| compound | space group | functional | remark | theoretical band gap [eV] | experimental value |
|---|---|---|---|---|---|
| Zn₂In₂S₅ | R3m | HSE06 hybrid DFT | - | 0.86 | band gap = 2.5 eV (IIIa, 300 K, direct, E perpendicular to c, reflection) |
| Mg₁₆InGa₇P₈N₃₂ | Cm | r2SCANh | - | 3.83 | - |
| Bi₂MoO₆ | Cmce | G0W0 with spin-orbit coupling | - | 1.07 | Bi2MoO6 (Pca21): optical gap = 2.72 eV (direct transition assumed, diffuse reflectance Tauc plot) |
| ZrTaN₂ | P4/mmm | r2SCAN+rVV10 | - | 0.00 | - |
| Ge₃P₄ | P4̄3m | HSE06 hybrid DFT | - | 0.72 | - |
| Pb₈HfTi₇O₃₂ | Fmm2 | HSE06 hybrid DFT | - | 2.62 | - |
| BiZrO4 | P-1 | HSE06 hybrid DFT | - | 2.12 | - |
| β-Mg₂P₂O₇ | C2/m | HSE06 hybrid DFT | - | 7.54 | - |
| SrEu₇Er₈Te₁₆ | R3̄m | r2SCAN+rVV10 | 4f levels left out | 0.00 | - |
| ZnInGeAs₃ | C222₁ | r2SCAN meta-GGA | - | 0.29 | - |
| InGaSnO₅ | P2/m | r2SCAN+rVV10 | - | 2.23 | - |
| Cd₂TeSe | I4̄2d | HSE06 hybrid DFT | - | 1.42 | - |